DFT results

With r²SCAN+rVV10, we obtain for CaHg2Cl6 [Pnnm, no. 58] a density of 4.63 g/cm³ and a cohesive energy of 2.74 eV/atom.
Calculations on YNiSb [F-43m] with GGA-PBE yield a density of 6.94 g/cm³, an energy above competing phases of -116 meV/atom and a cohesive energy of 4.79 eV/atom.